| formula | case | method | remark | ΔW_sep per solute atom (Rice-Wang), solute on the RuAl fracture surface, negative for embrittlement [eV] |
|---|---|---|---|---|
| Co replacing Ru at the coincidence interface of RuAl(110) with O-terminated α-quartz SiO2(0001) | one impurity atom per 1.26 nm², near-coincidence match of 10:6 surface cells, in-plane rotation 0°, misfit accommodated by straining SiO2 1.1% and -1% | GGA-PBEsol | the same calculation in r2SCAN missed its lab check; an idealized interface, with no sites tried inside the SiO2; the partner has distorted; the interface was relaxed in a higher electronic state; the conductor would break within itself first; the fracture surfaces are metastable; the bare oxygen-rich face may have a lower form | 0.80 |